Bi4V2O11 (No. 8)
functional: HSE06 hybrid DFT
theoretical least direct gap: 3.75 eV
theoretical band gap with spin-orbit coupling: 3.35 eV
theoretical least direct gap with spin-orbit coupling: 3.43 eV

CsK3Zn2Sn2 (No. 6)
functional: r2SCAN meta-GGA
theoretical least direct gap: 0.64 eV
theoretical band gap with spin-orbit coupling: 0.52 eV